Simulation summary

Ta2W5MoN8 (P1), C substituting for N (site 8 of 8), 1 in 16
functional: r2SCAN meta-GGA
remark: doubtful: the cells may differ in a second way, such as a distortion that only some of them made, so their differences needn't come from the stated change
density of states within about 0.4 eV of the Fermi level: 0.405 states/eV per atom

NiSiP2 (P-4m2), neutral P-on-Ni antisite, 32-atom cell
functional: HSE06 hybrid DFT
density of states within about 0.4 eV of the Fermi level: 0.210 states/eV per atom

CoFe8Pt2Rh (C2/m, #12)
functional: r2SCAN meta-GGA
density of states within about 0.4 eV of the Fermi level: 0.622 states/eV per atom
spin polarisation near the Fermi level: -59.68 %
largest spin moment on one atom: 3.053 μB
energy of mixing from Fe4RhPt and Fe4CoPt in the Cmmm structure: -0.478 meV/atom

Ba3O9Pt2Sr (P-3m1, #164), Ca substituting for Ba (Ca_Ba) (9-fold site), 1 out of 6
functional: vdW-DF-cx
density of states within about 0.4 eV of the Fermi level: 0.658 states/eV per atom

InPdPtY (P63mc, #186), Sr substituting for Y (Sr_Y), 1 out of 8
functional: r2SCAN+SOC
density of states within about 0.4 eV of the Fermi level: 0.502 states/eV per atom

CuMnPd14 (P4/mmm, #123), neutral Pd vacancy (V_Pd) (site 2 of 5), 32 atoms/cell
functional: r2SCAN meta-GGA
density of states within about 0.4 eV of the Fermi level: 1.071 states/eV per atom
spin polarisation near the Fermi level: -18.77 %
net spin moment of the cell: 16.85 μB
largest spin moment on one atom: 4.287 μB

Au4InZn3 (P4/mmm, #123), neutral Zn vacancy (V_Zn) (site 2 of 3), 32 atoms/cell
functional: r2SCAN+D3(BJ)-ATM+SOC
density of states within about 0.4 eV of the Fermi level: 0.259 states/eV per atom

CuGeSr (P63/mmc, #194), neutral Ge vacancy (V_Ge), 24 atoms/cell
functional: HSE06 hybrid DFT
density of states within about 0.4 eV of the Fermi level: 0.348 states/eV per atom

ordered Sn0.6Ge0.4 (Cm, #8)
functional: HSE06 hybrid DFT
density of states within about 0.4 eV of the Fermi level: 0.379 states/eV per atom

GeNi7P2Sb2 (I4/mmm, #139)
functional: mBEEF
density of states within about 0.4 eV of the Fermi level: 0.425 states/eV per atom

Co9NbTaTi (P4mm, #99), neutral Co vacancy (V_Co) (next to 8 Co and 4 Nb), 48 atoms/cell
functional: r2SCAN meta-GGA
density of states within about 0.4 eV of the Fermi level: 0.988 states/eV per atom

Al3Nb2 (Fdd2, #43)
functional: AM05
density of states within about 0.4 eV of the Fermi level: 0.551 states/eV per atom

Au2CuSn (R3m, #160), Zn substituting for Au (Zn_Au) (11-fold site), 3.85% Zn substitution
functional: DFT (PBEsol)
remark: doubtful
density of states within about 0.4 eV of the Fermi level: 0.294 states/eV per atom

Ba2Pd6AlB (C2/m), neutral H interstitial, 30-atom cell
functional: HSE06 hybrid DFT
density of states within about 0.4 eV of the Fermi level: 0.302 states/eV per atom

TiTa5W6 (C2/m), neutral W vacancy (next to 6 Ta and 2 Ti), 24-atom cell
functional: HSE06 hybrid DFT
density of states within about 0.4 eV of the Fermi level: 0.827 states/eV per atom

Au4SrZn6 (P-6m2, #187), Cd substituting for Au (Cd_Au) (9-fold site), 8.33% Cd substitution
functional: r2SCAN meta-GGA
density of states within about 0.4 eV of the Fermi level: 0.349 states/eV per atom

La6PtZn5 (Cmmm, #65)
functional: vdW-DF3-opt1
density of states within about 0.4 eV of the Fermi level: 0.877 states/eV per atom

ordered Hf0.5Zr0.5TaTe4 (P-3m1, #164), S substituting for Te (S_Te) (site 1 of 4), 1 out of 24
functional: optB88-vdW
density of states within about 0.4 eV of the Fermi level: 0.478 states/eV per atom

BaRh2GaAs (I4mm), Hg substituting for Ga, 1 in 5
functional: optB88-vdW
density of states within about 0.4 eV of the Fermi level: 0.344 states/eV per atom

CaHfNi2 (P4/mmm)
functional: HSE06 hybrid DFT
density of states within about 0.4 eV of the Fermi level: 0.456 states/eV per atom

ZrAu2Al (Fm-3m), Hf substituting for Zr, 1 in 8
functional: r2SCAN meta-GGA
density of states within about 0.4 eV of the Fermi level: 0.306 states/eV per atom

CuNiSb2Sr2 (P-6m2, #187), Co substituting for Ni (Co_Ni), 1 out of 4
functional: optPBE-vdW
remark: doubtful
density of states within about 0.4 eV of the Fermi level: 0.470 states/eV per atom

ordered HfZrMo0.25W0.75Ir (P-43m, #215)
functional: HSE06 hybrid DFT
density of states within about 0.4 eV of the Fermi level: 0.694 states/eV per atom
energy of mixing from HfZrMoIr and HfZrWIr in the F-43m structure: -0.638 meV/atom

GeSi2Ti5 (Fmmm, #69), Sn substituting for Si (Sn_Si), 1 out of 8
functional: HSE06 hybrid DFT
density of states within about 0.4 eV of the Fermi level: 0.717 states/eV per atom